Simulation summary

* Ba2FeInO5 (space group Imma): r2SCAN+U enthalpy of formation -2.4 eV per atom
* Li₂Cu₂TeO₆ (space group C2/m): r2SCAN enthalpy of formation -1.3 eV per atom
* GaCrO₃ (space group C2/c): r2SCAN+U enthalpy of formation -2.3 eV per atom
* Ag₂Zn₂F₇ (space group Fd-3m): r2SCAN enthalpy of formation -2.0 eV per atom